| Compound | Space group | Case | Method | Remark | Result |
|---|---|---|---|---|---|
| bare AlN(101̄0) surface | - | reaction Ge (adatom) + Al (top layer) → Ge (top layer) + Al (adatom) (an adatom's exchange into the top layer), cell cross-section 1.23 nm² parallel to the surface | HSE06-D3(BJ)//r2SCAN+rVV10 | not checked against measurements | barrier height 2.51 eV; barrier for the reverse reaction 1.28 eV |
| nitrogen vacancy near the Si₄O₅N₂/Si(001) interface | - | layer: amorphous Si₄O₅N₂, distance from interface 1: 1.7 Å, bonded atoms: 3 Si | TASK | one site in one model; a metastable level in HSE06; a lower state of another sort isn't counted; the same calculation in HSE06 missed its lab check | +1/0 trap level above the silicon valence band edge 0.93 eV |
| monoclinic Rh₂Ga₉ | P2₁/c, No. 14 | r2SCAN-optimized geometry with lattice parameters b < a < c | LAK + Boltzmann transport with a constant mean free path | not checked against measurements | transverse orbital magnetoresistance ratio averaged over three axes for field times mean free path of 100 T nm 3.2 %; transverse orbital magnetoresistance ratio averaged over three axes for field times mean free path of 1000 T nm 59 %; orbital magnetoresistance with field parallel to current (average of three axes, B times mean free path = 100 T nm) 1.6 %; orbital magnetoresistance with field parallel to current (average of three axes, B times mean free path = 1000 T nm) 25 % |
| an O vacancy near the interface of amorphous Al2O3 on amorphous InGaZnO4 | - | 2.0 Å into the amorphous Al2O3 from interface 1, total charge +2, reaction: H in the O vacancy + H on a nearby anion → the vacancy + H2 | HISS + transition-state theory with a kT/h prefactor | one path at one site in one model; not checked against measurements | lg(k_f/s⁻¹), ZPE-corrected, at 125 °C -7.1; lg(k_f/s⁻¹), ZPE-corrected, at 400 °C 1.3; log10 k_−1 (k_−1 in s⁻¹, reverse step, ZPE-corrected) at 125 °C 7.3; log10 k_−1 (k_−1 in s⁻¹, reverse step, ZPE-corrected) at 400 °C 9.8 |
| isolated neutral Hg–Pb atom pair | - | lowest electronic state obtained, classical binary collision, repulsive part of the potential only, energy in the centre-of-mass frame | scalar-relativistic ωB97M-V | not checked against measurements | elastic momentum-transfer cross section Q_m at 100 eV 6.32 Å²; elastic momentum-transfer cross section Q_m at 300 eV 4.22 Å²; elastic momentum-transfer cross section Q_m at 1000 eV 2.48 Å²; elastic momentum-transfer cross section Q_m at 3000 eV 1.43 Å² |
| amorphous InGaZnO₄ with no terminating surface groups | - | reaction HfCl3* → HfCl2* + Cl* (further dissociation; following HfCl4 → HfCl3* + Cl*; the grafted Hf is bonded to three O of the surface), calculated in a cell of 1.16 square nanometers | HSE06-D3(BJ)//r2SCAN+rVV10 | one patch of a glass that a learned potential made | theoretical thin-slab band gap including surface states before the reaction 2.94 eV; ε_HOMO of the starting slab relative to the vacuum level -8.36 eV; slab LUMO energy relative to vacuum before the reaction step -5.41 eV |
| orthorhombic dinickel silicide | Pnma, No. 62 | random vacancies on the Ni sublattice, concentration 9% on the nickel sublattice, 6.2 per 100 sites overall | DFT (PBEsol) | - | ρ 7.21 g cm⁻³; (V − V_perfect)/V_perfect at equal number of lattice sites (uncertainty ≥ 0.5 pp) -2.4 % |
| pristine Pt(111) | - | one impact of a neutral 14.3 eV Xe atom, incidence angle 45° from the surface normal, impact parameters 1.59 and 1.69 Å to two top-layer Pt atoms, slab at 0 K, depth measured from the topmost host atom, positive inward | r2SCAN molecular dynamics | one trajectory, not a mean | kinetic energy of the projectile at t = 1.3 fs 14.37 eV; kinetic energy of the projectile at t = 16.5 fs 14.41 eV; kinetic energy of the projectile at t = 30.6 fs 14.40 eV; kinetic energy of the projectile at t = 44.8 fs 14.24 eV; kinetic energy of the projectile at t = 59.1 fs 13.65 eV; kinetic energy of the projectile at t = 74 fs 11.42 eV |
| gas-phase reaction Zn(SiH3)Cl → Zn(SiH3) + Cl | - | - | ωB97M-V//PBE0-D3(BJ) | - | BDE at 298 K 451.4 kJ/mol; Gibbs free energy change of the reaction at 298 K and 1 bar 411 kJ/mol; Gibbs free energy change of the reaction at 500 K and 1 bar 382 kJ/mol; Gibbs free energy change of the reaction at 700 K and 1 bar 353 kJ/mol |
| C replacing Si at the coincidence-lattice interface between Si-terminated CoSi₂(111) and β-Si₃N₄(0001) | - | solute occupying an Si site 0.7 Å from the interface plane, one per 0.49 nm², surface cells matched 4:1, rotated by 0°, Si₃N₄ strained -1.2% and -1.2% | r2SCAN meta-GGA | not checked against measurements; an idealized interface, with no sites tried inside the Si3N4 | E_seg vs. substitutional solute in bulk CoSi₂ (E_seg < 0: segregation favored) 0.26 eV |
| initially bare TiN(100), after replacing 2.8 N per nm² by 3 Cl each | - | reaction N(surface) + 3/2 Cl2(g) → 3 Cl(surface) + 1/2 N2(g), 0.71 nm² cell | rev-vdW-DF2//r2SCAN+rVV10 | not checked against measurements; a rebuilt layer, which a real surface needn't reach | ΔE_r averaged over coverage from 0 to this value -4.56 eV |
| polar orthorhombic HfO₂ whose cation sites are 6.25% Gd and 6.25% Sc, with 3.12% of the O sites vacant to compensate | - | zero pressure, one Hf₂₈Gd₂Sc₂O₆₂ SQS | r2SCAN meta-GGA | not checked against measurements | Hill-averaged bulk modulus 210 GPa; shear modulus G (VRH) 100 GPa |